First-principles data

Compound & Space group & Functional & Bulk modulus [GPa] \\
\hline
hexagonal Ca₆SiBi₂ & P6̄2m, hexagonal & r2SCAN+rVV10 & 38 \\